DFT results

Task: estimate the the study of a defect (r²SCAN+rVV10, against HSE06's band edges, with one trapped carrier's self-interaction removed) result for arsenic incorporated on the selenium sublattice (AsSe) in ordered MgTe<sub>0.5</sub>Se<sub>0.5</sub> (space group R3m, no. 160).
Answer: defect's formation energy in mid-gap, under the growth that favours it 0.62 eV